Computed values

Task: estimate the r2SCAN (our DFT code, four layers) result for oxygen on Ir(111) at +3% strain.
Answer: O adsorption energy at 1/4 ML -2.09 eV and change in work function at 1/4 ML 0.01 eV

Q: What does PET-MAD (a learned potential) give for oxygen on a monolayer of Pt on Ir on Pt(111)?
A: The O adsorption energy at 1/4 ML is -2.11 eV, the O adsorption energy from 1/4 to 1/2 ML is -1.49 eV, the O adsorption energy from 1/2 to 1 ML is -0.389 eV and the upright O vibration at 1/4 ML is 458 cm⁻¹.

Task: estimate the the mean of r2SCAN and BEEF-vdW result for atomic oxygen on a +2% strained Mo(110) surface.
Answer: O adsorption energy at 1/4 ML -4.30 eV, O adsorption energy from 1/4 to 1/2 ML -4.02 eV, O adsorption energy from 1/2 to 1 ML -3.50 eV, change in work function at 1/4 ML 0.02 eV, upright O vibration at 1/4 ML 468 cm⁻¹ and energy of swapping the top two layers under oxygen 0.00 eV/atom

Task: estimate the HSE06 (VASP) result for oxygen on a monolayer of Ru on Re(0001) at +1.5% strain.
Answer: O adsorption energy at 1/4 ML -3.07 eV

Task: estimate the the mean of r2SCAN and BEEF-vdW result for an O adlayer on a monolayer Os film on Pt(111) under an imposed strain of +8.3%.
Answer: O adsorption energy at 1/4 ML -4.10 eV, O adsorption energy from 1/4 to 1/2 ML -3.09 eV, O adsorption energy from 1/2 to 1 ML -1.42 eV, upright O vibration at 1/4 ML 356 cm⁻¹ and energy of swapping the top two layers under oxygen 0.28 eV/atom

Task: estimate the PET-MAD (a learned potential) result for oxygen on a monolayer of Ag on Ti(0001) at +2% strain.
Answer: O adsorption energy at 1/4 ML -1.60 eV, O adsorption energy from 1/4 to 1/2 ML -0.318 eV, O adsorption energy from 1/2 to 1 ML 1.11 eV and upright O vibration at 1/4 ML 316 cm⁻¹

Task: estimate the the mean of r2SCAN and BEEF-vdW result for O-covered Hf(0001).
Answer: O adsorption energy at 1/4 ML -6.23 eV, O adsorption energy from 1/4 to 1/2 ML -6.05 eV, O adsorption energy from 1/2 to 1 ML -5.31 eV, upright O vibration at 1/4 ML 447 cm⁻¹ and energy of swapping the top two layers under oxygen 0.00 eV/atom

Q: What does PET-MAD (a learned potential) give for O/Pt(1 ML)/Ir/Ru(0001) (ε = +4%)?
A: The O adsorption energy at 1/4 ML is -1.99 eV, the O adsorption energy from 1/4 to 1/2 ML is -1.38 eV, the O adsorption energy from 1/2 to 1 ML is -0.314 eV and the upright O vibration at 1/4 ML is 440 cm⁻¹.

Task: estimate the the mean of r2SCAN and BEEF-vdW result for O-covered W(110).
Answer: O adsorption energy at 1/4 ML -4.15 eV, O adsorption energy from 1/4 to 1/2 ML -4.08 eV, O adsorption energy from 1/2 to 1 ML -3.57 eV, upright O vibration at 1/4 ML 506 cm⁻¹ and energy of swapping the top two layers under oxygen 0.00 eV/atom

Task: estimate the the mean of r2SCAN and BEEF-vdW result for atomic oxygen on a -4.8% strained Al(111) surface.
Answer: O adsorption energy at 1/4 ML -4.36 eV, O adsorption energy from 1/4 to 1/2 ML -4.33 eV, O adsorption energy from 1/2 to 1 ML -4.58 eV, change in work function at 1/4 ML 0.07 eV and energy of swapping the top two layers under oxygen 0.00 eV/atom

Q: What does PET-MAD (a learned potential) give for chemisorbed oxygen on Ir/V(110) capped with one monolayer of V?
A: The O adsorption energy at 1/4 ML is -6.61 eV, the O adsorption energy from 1/4 to 1/2 ML is -5.88 eV, the O adsorption energy from 1/2 to 1 ML is -4.69 eV and the upright O vibration at 1/4 ML is 509 cm⁻¹.

Q: What does PET-MAD (a learned potential) give for chemisorbed oxygen on Pt/Mo(110) capped with one monolayer of Mo?
A: The O adsorption energy at 1/4 ML is -5.49 eV, the O adsorption energy from 1/4 to 1/2 ML is -5.14 eV, the O adsorption energy from 1/2 to 1 ML is -4.43 eV and the upright O vibration at 1/4 ML is 460 cm⁻¹.

Q: What does PET-MAD (a learned potential) give for an O adlayer on a monolayer Ir film on Os(0001) under an imposed strain of +2%?
A: The O adsorption energy at 1/4 ML is -2.72 eV, the O adsorption energy from 1/4 to 1/2 ML is -2.13 eV, the O adsorption energy from 1/2 to 1 ML is -0.98 eV and the upright O vibration at 1/4 ML is 445 cm⁻¹.

Q: What does BEEF-vdW (VASP, free layers: 2, k points: 12, layers: 4) give for oxygen on Rh(111) at +3.5% strain?
A: The O adsorption energy at 1/4 ML is -1.91 eV, the O adsorption energy from 1/4 to 1/2 ML is -1.38 eV and the O adsorption energy from 1/2 to 1 ML is -0.893 eV.

Q: What does BEEF-vdW (VASP, free layers: 2, k points: 12, layers: 4) give for an O adlayer on a monolayer Ti film on V(110) under an imposed strain of +4%?
A: The O adsorption energy at 1/4 ML is -5.47 eV and the change in work function at 1/4 ML is -0.11 eV.

Q: What does HSE06 (our DFT code) give for atomic oxygen on a +2% strained Re(0001) surface?
A: The O adsorption energy at 1/4 ML is -3.93 eV, the O adsorption energy from 1/4 to 1/2 ML is -3.90 eV and the change in work function at 1/4 ML is 0.08 eV.

Q: What does PET-MAD (a learned potential) give for O/Pt(1 ML)/Cu/Pd(111) (ε = +0.5%)?
A: The O adsorption energy at 1/4 ML is -1.88 eV, the O adsorption energy from 1/4 to 1/2 ML is -1.07 eV, the O adsorption energy from 1/2 to 1 ML is 0.0536 eV and the upright O vibration at 1/4 ML is 458 cm⁻¹.

Task: estimate the BEEF-vdW (Quantum ESPRESSO, free layers: 2, k points: 12, layers: 4) result for atomic oxygen on a -1.3% strained Pt(111) surface.
Answer: O adsorption energy at 1/4 ML -0.863 eV, O adsorption energy from 1/4 to 1/2 ML -0.294 eV, O adsorption energy from 1/2 to 1 ML 0.829 eV and upright O vibration at 1/4 ML 450 cm⁻¹

Q: What does PET-MAD (a learned potential) give for oxygen on a monolayer of Al on Ag on Al(111) at +10.5% strain?
A: The O adsorption energy at 1/4 ML is -5.21 eV, the O adsorption energy from 1/4 to 1/2 ML is -5.53 eV, the O adsorption energy from 1/2 to 1 ML is -6.69 eV and the upright O vibration at 1/4 ML is 278 cm⁻¹.

Task: estimate the PET-MAD (a learned potential) result for an O adlayer on a monolayer Ni film on Cu(111) under an imposed strain of +2.7%.
Answer: O adsorption energy at 1/4 ML -4.05 eV, O adsorption energy from 1/4 to 1/2 ML -3.19 eV, O adsorption energy from 1/2 to 1 ML -1.59 eV and upright O vibration at 1/4 ML 476 cm⁻¹

Task: estimate the RPA (GPAW) result for an O adlayer on a monolayer Ni film on Ir(111) under an imposed strain of -2%.
Answer: O adsorption energy at 1/4 ML -2.47 eV, O adsorption energy from 1/4 to 1/2 ML -1.86 eV and O adsorption energy from 1/2 to 1 ML -0.677 eV

Task: estimate the HSE06 (our DFT code, free layers: 2, layers: 5, vacuum ang: 18) result for O/Al(1 ML)/Mo/Ti(0001) (ε = -4.5%).
Answer: O adsorption energy at 1/4 ML -4.09 eV, O adsorption energy from 1/4 to 1/2 ML -5.40 eV, O adsorption energy from 1/2 to 1 ML -4.72 eV and change in work function at 1/4 ML -0.14 eV

Q: What does the mean of r2SCAN and BEEF-vdW give for O/Mo(1 ML)/Ru/W(110) (ε = -4.5%) (remark: the structure didn't stay intact)?
A: The O adsorption energy at 1/4 ML is -5.21 eV, the O adsorption energy from 1/4 to 1/2 ML is -3.91 eV, the O adsorption energy from 1/2 to 1 ML is -2.93 eV and the energy of swapping the top two layers under oxygen is 0.34 eV/atom.

Task: estimate the the mean of r2SCAN and BEEF-vdW result for oxygen on Pb(111) at +4% strain (remark: the structure didn't stay intact).
Answer: O adsorption energy at 1/4 ML -1.48 eV, O adsorption energy from 1/4 to 1/2 ML -1.24 eV, O adsorption energy from 1/2 to 1 ML -1.65 eV, change in work function at 1/4 ML -0.17 eV and energy of swapping the top two layers under oxygen 0.00 eV/atom

Task: estimate the the mean of r2SCAN and BEEF-vdW result for the O/Co(1 ML)/Ni/Co(0001) system subjected to +1% strain.
Answer: O adsorption energy at 1/4 ML -2.77 eV, O adsorption energy from 1/4 to 1/2 ML -1.75 eV, change in work function at 1/4 ML 0.49 eV, upright O vibration at 1/4 ML 477 cm⁻¹ and energy of swapping the top two layers under oxygen 0.11 eV/atom

Task: estimate the the mean of r2SCAN and BEEF-vdW result for atomic oxygen on a -2% strained Nb(110) surface.
Answer: O adsorption energy at 1/4 ML -4.65 eV, O adsorption energy from 1/4 to 1/2 ML -4.45 eV, change in work function at 1/4 ML -0.02 eV, upright O vibration at 1/4 ML 473 cm⁻¹ and energy of swapping the top two layers under oxygen 0.00 eV/atom

Task: estimate the the mean of r2SCAN and BEEF-vdW result for chemisorbed oxygen on Rh/Os(0001) capped with one monolayer of Os.
Answer: O adsorption energy at 1/4 ML -2.67 eV, O adsorption energy from 1/4 to 1/2 ML -2.34 eV, O adsorption energy from 1/2 to 1 ML -1.63 eV, change in work function at 1/4 ML -0.046 eV, upright O vibration at 1/4 ML 503 cm⁻¹ and energy of swapping the top two layers under oxygen -0.10 eV/atom

Task: estimate the PET-MAD (a learned potential) result for O/Ir(1 ML)/Os/W(110) (ε = -3%).
Answer: O adsorption energy at 1/4 ML -3.38 eV, O adsorption energy from 1/4 to 1/2 ML -2.33 eV, O adsorption energy from 1/2 to 1 ML -1.20 eV and upright O vibration at 1/4 ML 522 cm⁻¹

Q: What does PET-MAD (a learned potential) give for oxygen on a monolayer of Re on Ag(111) at -3% strain?
A: The O adsorption energy at 1/4 ML is -5.47 eV, the O adsorption energy from 1/4 to 1/2 ML is -4.31 eV, the O adsorption energy from 1/2 to 1 ML is -4.21 eV and the upright O vibration at 1/4 ML is 407 cm⁻¹.

Q: What does the mean of r2SCAN and BEEF-vdW give for O on Ir/Ir/Ru(0001) (ε = -4.2%)?
A: The O adsorption energy at 1/4 ML is -1.40 eV, the O adsorption energy from 1/4 to 1/2 ML is -0.857 eV, the change in work function at 1/4 ML is 0.31 eV, the upright O vibration at 1/4 ML is 549 cm⁻¹ and the energy of swapping the top two layers under oxygen is 0.00 eV/atom.

Task: estimate the PET-MAD (a learned potential) result for the monolayer Zn/Pd(111) surface with adsorbed oxygen.
Answer: O adsorption energy at 1/4 ML -3.33 eV, O adsorption energy from 1/4 to 1/2 ML -2.82 eV, O adsorption energy from 1/2 to 1 ML -0.543 eV and upright O vibration at 1/4 ML 392 cm⁻¹

Task: estimate the PET-MAD (a learned potential) result for an O adlayer on a monolayer Re film on W(110) under an imposed strain of +0.7%.
Answer: O adsorption energy at 1/4 ML -4.16 eV, O adsorption energy from 1/4 to 1/2 ML -4.12 eV, O adsorption energy from 1/2 to 1 ML -3.58 eV and upright O vibration at 1/4 ML 474 cm⁻¹